DFT results

Within r2SCAN, an In atom (bonded to 4 O and 1 H; to 5 O without the defect; 1.98 Å from the defect) at an O vacancy holding two H (charge 0; as two H on metals; the missing O was bonded to 2 In and 1 Ga; nearest metals Ga at 1.7 Å, In at 2.0 Å, In at 2.4 Å, Ga at 3.3 Å and Zn at 3.8 Å) in low-density a-InGaZnO$_{4}$ (ρ = 4.75 g/cm³) (remark: such values missed their lab check, which had only other elements; a learned potential made the glass) is found to have a ¹¹⁵In quadrupolar coupling constant C_Q of -131 MHz and an asymmetry η$_{Q}$ of the quadrupole coupling tensor of 0.50. Within DD-PBE0, O-site vacancy in amorphous quaternary In–Ga–Zn–O, In:Ga:Zn = 2:1:1 (N = 171 atoms, sample 2, E$_{F}$ − E$_{CBM}$ = 0, with respect to ½O$_{2}$) (remark: a learned potential made the glass; not checked against measurements; corrected for the glass's own relaxation) is found to have an E$_{form}$,min + E$_{mig}$ (long-range), charge +2 of 3.70 eV.